Al-Ca compound Al$_4$Ca in I4/mmm, Al$_{\mathrm{Ca}}$ by r2SCAN -> relaxation volume (125-site supercell) -2.9 Å³
SiI3OCH(CH3)2 adsorbed on Si-terminated C49-TiSi2(021) (axes a < c < b) by detailed balance with unit sticking on rev-vdW-DF2 (remark: this method missed its lab check on binding energies) -> log10 of the desorption rate constant in s⁻¹ (200 °C) 10.1, log10 of the desorption rate constant in s⁻¹ (300 °C) 11.4, log10 of the desorption rate constant in s⁻¹ (400 °C) 12.3
gaseous Si(vinyl)Cl2, name: dichloro(vinyl)silicon by binary-encounter-Bethe (BEB) theory on Hartree-Fock orbitals with an ωB97M-V threshold (remark: not checked against measurements) -> electron-impact ionization rate coefficient (Maxwellian electrons, kT = 2 eV) 4.1e-16 m³/s, electron-impact ionization rate coefficient (Maxwellian electrons, kT = 3 eV) 3e-15 m³/s, electron-impact ionization rate coefficient (Maxwellian electrons, kT = 5 eV) 1.9e-14 m³/s, electron-impact ionization rate coefficient (Maxwellian electrons, kT = 10 eV) 9.7e-14 m³/s
diamond cubic silicon in Fd$\bar{3}$m, (N$_{\mathrm{Si}}$ + N$_{\mathrm{Si}}$) complex, charge 0, D3d symmetry, local vibrational mode: the 2nd highest of 2, shared by the defect's N and N, 2-fold degenerate by HSE06 at r2SCAN's lattice -> harmonic wavenumber (64-site cell, one k-point) 684 cm-1
Ir on Ru's site in amorphous Ru70Ta30, mean over sites by PBEsol on r2SCAN geometries (remark: not checked against measurements; a learned potential made the glass) -> substitution energy (against bulk Ir and bulk Ru) -0.41 eV
fcc Rh(111) / Si-terminated fluorite NiSi2(111) junction, listed from the bottom up, matched at 13:7 surface cells, strained by up to 2%, each crystal's close-packed rows turned from the last one's by 5° by RPBE (remark: the same calculation in r2SCAN missed its lab check; an idealized interface) -> work of adhesion (between the lower Rh and the upper NiSi2) 3.13 J/m²
the reaction SiHN(CH3)2* → N(CH3)2* + SiH* on Si-terminated hexagonal MoSi2(10-11) by r2SCAN+rVV10//rev-vdW-DF2 (remark: not checked against measurements) -> reaction energy (each species adsorbed separately) -0.11 eV
Zn(H$_3$SiO$_4$)(H$_2$O)$_5$+ + H$_3$SiO$_4$- = Zn(H$_3$SiO$_4$)$_2$(H$_2$O)$_3$ + 2 H$_2$O (in aqueous solution), ligand, in any protonation state: silicate by LC-ωPBE-D3(BJ)/SMD//B3LYP-D4 with no outer waters (remark: the same calculation in ωB97M-V/SMD missed its lab check; the method's mean absolute error on like measurements is 8.8 log units) -> log10 of the binding constant at 25 °C 10.4
the reaction SiClOH* → OH* + SiCl* on Si-terminated tetragonal WSi2(112) by harmonic transition-state theory on optB88-vdW//rev-vdW-DF2 (remark: the same calculation in rev-vdW-DF2 missed its lab check on barriers) -> log10 of the forward rate constant in s⁻¹ (200 °C) 8.0, log10 of the forward rate constant in s⁻¹ (300 °C) 8.7, log10 of the forward rate constant in s⁻¹ (400 °C) 9.3
rock-salt TiN in Fm-3m, Pd migration by the vacancy mechanism, path: the lowest for long-range travel, on Ti's site, paired with a vacancy of Ti by RPBE (remark: a rival form or path lies close; not checked against measurements) -> lowest principal value of the saddle's elastic dipole less the ground state's orientation average (positive if it expands the crystal) -0.4 eV, middle principal value of the saddle's elastic dipole less the ground state's orientation average (positive if it expands the crystal) 8.6 eV, highest principal value of the saddle's elastic dipole less the ground state's orientation average (positive if it expands the crystal) 17.5 eV
peroxide O-O bond arising from self-trapping of holes (net charge +2) in low-density InGaZnO$_4$ glass (ρ = 4.75 g·cm⁻³), on atoms within a few Å of an O site at the top of the valence band, originally bonded to Zn at 1.85 Å, Zn at 1.91 Å, In at 2.08 Å, Fermi level at the conduction band minimum, against the perfect film by HSE06 (remark: a learned potential made the glass; not checked against measurements, and a related check on crystals missed; one site in one model; includes a lasting rearrangement of the glass) -> formation energy (charge +2) 4.12 eV
wurtzite GaN with La on 8.33% of the cation sites, (0001) film at +3% biaxial strain, one quasi-random Ga44La4N48 cell, single domain by r2SCAN+rVV10 (remark: not checked against measurements) -> piezoelectric constant e33 1.29 C/m², piezoelectric constant e31 -0.20 C/m², piezoelectric constant e15 -0.19 C/m², piezoelectric constant e31,f of a clamped film -0.59 C/m²
Si$_{0.5}$Ge$_{0.5}$(100)(2×1)-H with all dimer atoms singly H-terminated, reaction Si-H* + TiCl4 → Si-TiCl3* + HCl (ligand exchange on a hydrogen-ended surface), 1.22 nm² cell by transition-state theory on HSE06-D3(BJ)//r2SCAN+rVV10 (remark: not checked against measurements; one random arrangement of the alloy) -> log10 of the rate of crossing the barrier in s⁻¹ (from the gas at 1 Torr, per free site, 100 °C) -9.6, log10 of the rate of crossing the barrier in s⁻¹ (from the gas at 1 Torr, per free site, 200 °C) -7.1, log10 of the rate of crossing the barrier in s⁻¹ (from the gas at 1 Torr, per free site, 300 °C) -5.5, log10 of the rate of crossing the barrier in s⁻¹ (from the gas at 1 Torr, per free site, 400 °C) -4.3, log10 of the rate constant of crossing the barrier in s⁻¹ (from the adsorbed state, 100 °C) -5.8, log10 of the rate constant of crossing the barrier in s⁻¹ (from the adsorbed state, 200 °C) -1.9
gaseous PtCl2(CO)2, name: dicarbonyldichloroplatinum by ωB97M-V without VV10//ωB97X-D3(BJ) -> dipole moment 5.34 D
gaseous In(OH2)⁺, singlet, cation of: aquaindium by ωB97X-D3(BJ) -> zero-point energy 0.637 eV
amorphous oxide with a metal composition of In:Ga:Zn = 3:1:2, O atom (neighbours Ga at 1.90 Å (which has 4 O), Zn at 2.04 Å (3 O), In at 2.17 Å (6 O), In at 2.49 Å (6 O); 3.14 Å from the defect) at an O vacancy (charge +1; the missing O was bonded to 1 In, 1 Ga and 2 Zn; nearest metals Zn at 2.1 Å, Zn at 2.1 Å, In at 2.5 Å, Ga at 2.9 Å and Ga at 3.2 Å) by LAK on r2SCAN geometries (remark: not checked against measurements; a learned potential made the glass; it may ionize in a larger cell; this form is never the stable one in HSE06) -> isotropic ¹⁷O hyperfine coupling -61.8 MHz, principal ¹⁷O hyperfine value (smallest in size) -56.0 MHz, principal ¹⁷O hyperfine value (middle in size) -56.1 MHz, principal ¹⁷O hyperfine value (largest in size) -73.4 MHz
reaction SiHCl$_2$(a) → SiCl$_2$(a) + H(a) on PtSi(011), Si termination, b < a < c axis convention by rev-vdW-DF2 (remark: this method missed its lab check) -> activation barrier from the adsorbed reactant 0.51 eV
Pca2₁ ZrO$_2$ with 6.25% Ge on the cation sites, (001) film at +2% biaxial strain, one quasi-random Zr30Ge2O64 cell, uniform polarization reversal with the polar and spacer layers swapping roles by HSE06 on r2SCAN+rVV10 geometries -> computed band gap (at the transition state) 5.52 eV
Ca-Zn-Sn compound CaZnSn in P6$_3$/mmc by r2SCAN -> lattice constant a 4.537 Å, lattice constant c 8.448 Å
otherwise hydrogen-covered silicon (001)-(2×1) surface, reaction SiH2Cl2(g) → SiH2Cl* + Cl* (dissociative adsorption; SiH2Cl goes to the Si atom and Cl to the Ga atom) at the two atoms of one dimer (bare Si and bare Ga), 2.36 nm² cell by HSE06-D3(BJ)//r2SCAN+rVV10 with a ωB97M-V cluster correction (remark: not checked against measurements) -> adsorption energy before reaction (negative if bound) -0.53 eV, reaction energy (from the separated reactants to the product) -1.04 eV
gaseous SiH3(OH)⁺, doublet, cation of: silanol by ωB97X-D3(BJ) -> Hirshfeld charge on the Si atom 0.71 e, least positive Hirshfeld charge on one lone H on the central Si 0.03 e, most positive Hirshfeld charge on one lone H on the central Si 0.11 e, Hirshfeld charge on the hydroxo ligand 0.04 e, Hirshfeld spin population on the Si atom 0.31, lowest Hirshfeld spin population on one lone H on the central Si 0.00
amorphous WO$_3$ with 4.1 OH/nm² (model of the native oxide on W), tricarbonyl(trimethylenemethane)ruthenium adsorbed on a full inhibitor layer of trimethoxy(propyl)silane (bound by Si(nPr)(OMe)3 + H* → SiC5H13O2* + CH4O; 2.0 per nm²), 1.46 nm² cell, gas at 10 Pa by transition-state theory on optB88-vdW//r2SCAN+rVV10 (remark: not checked against measurements; one patch of a glass that a learned potential made; with estimated vibrations) -> log10 of the equilibrium fractional coverage by the intact molecule, ignoring reactions (250 °C) -7.4
silicon carbide (SiC) in P6$_3$mc, 4H polytype, in biaxial tension in (0001), equal strains in the plane, free along its normal by HSE06 on r2SCAN geometries (remark: on a coarse k-mesh that may miss the band edges) -> band gap (at r2SCAN's highest stress) 1.02 eV
non-crystalline TiO$_2$ with 4.1 surface OH groups per square nanometer, reaction O-H* + MoCl5 → O-MoCl4* + HCl at a full inhibitor layer of acetic acid (bound by AcOH + OH* → C2H3O2* + H2O; 4.1 per nm²), less one molecule per cell,, 1.46 nm² cell, gas at 10 Pa by transition-state theory on HSE06-D3(BJ)//r2SCAN+rVV10 (remark: not checked against measurements; from a constrained structure, not a true saddle; one patch of a glass that a learned potential made; with estimated vibrations) -> log10 of the net rate per site in s⁻¹, ignoring competing reactions (250 °C) 4.1, log10 of the net rate per site in s⁻¹, ignoring competing reactions (400 °C) 4.1, log10 of the net rate per site in s⁻¹, ignoring competing reactions (550 °C) 4.0
clean copper (111) surface, reaction [CH3O3S]* + Ru(tmm)(CO)3 → [CH3O3S]Ru(tmm)(CO)2* + CO (Ru(tmm)(CO)3 = tricarbonyl(trimethylenemethane)ruthenium) at a full inhibitor layer of methanesulfonic acid (bound by MeSO3H → CH3SO3* + ½ H2; 5.4 per nm²), 1.48 nm² cell, gas at 10 Pa by transition-state theory on rev-vdW-DF2//r2SCAN+rVV10 (remark: not checked against measurements; an unconfirmed saddle; the reference layer relaxed to a lower form; with estimated vibrations) -> log10 of the net rate per site in s⁻¹, ignoring competing reactions (150 °C) -19.0, log10 of the net rate per site in s⁻¹, ignoring competing reactions (250 °C) -15.5, log10 of the net rate per site in s⁻¹, ignoring competing reactions (350 °C) -13.1
single gas-phase pair of neutral Sr atoms, lowest electronic state found by scalar-relativistic r2SCAN -> highest occupied orbital energy (3.5 Å apart) -2.58 eV, highest occupied orbital energy (3.75 Å apart) -2.95 eV, highest occupied orbital energy (4 Å apart) -3.01 eV
Σ3 (111)[1$\bar{1}$0] symmetric tilt CSL boundary in CsCl-type NiAl with Ni substituted by Ti, substituting for Ni 2.6 Å from the boundary plane, one solute atom per 0.57 nm² by r2SCAN (remark: not checked against measurements) -> segregation energy from a substitutional site in bulk NiAl (negative if bound) -0.71 eV
the gas-phase reaction Ti(N(CH3)2)2Cl2 → Ti(CH3NCH2)(N(CH3)2)Cl2 + H by RPBE//PBE0-D3(BJ) (remark: not checked against measurements) -> reaction enthalpy at 298 K 314.7 kJ/mol
L12 scandium trialuminide, Fe$_{\mathrm{Al}}$ by r2SCAN (remark: not checked against measurements) -> slope of the formation energy with tensile strain under uniaxial stress along [100] (maximum over orientations) 16 meV/%
an isolated pair of neutral C and Sc atoms, lowest electronic state found, relative to the separate atoms by scalar-relativistic CCSD(T) (remark: not checked against measurements) -> interaction energy (0.1 Å apart) 9324.5 eV, interaction energy (0.125 Å apart) 6554.4 eV, interaction energy (0.15 Å apart) 4844.1 eV, interaction energy (0.2 Å apart) 2873.6 eV, interaction energy (0.25 Å apart) 1812.1 eV, interaction energy (0.3 Å apart) 1198.6 eV
interstitial O in amorphous Ga-Zn oxide (Ga:Zn = 1:5), at a site where it rests at charge 0 as a peroxide ion, with O bonded to Zn at 2.01 Å, Zn at 2.05 Å, Zn at 2.08 Å, and O bonded to Zn at 2.00 Å, Zn at 2.14 Å by HSE06 (remark: a learned potential made the glass; not checked against measurements, and a related check on crystals missed; a single hole may be bound too weakly; one site in one model; includes a lasting rearrangement of the glass; a lower form of another sort isn't counted) -> effective correlation energy U -1.30 eV
isolated neutral Ti–V diatomic system, lowest electronic state found by scalar-relativistic r2SCAN -> highest occupied orbital energy (1.8 Å apart) -3.52 eV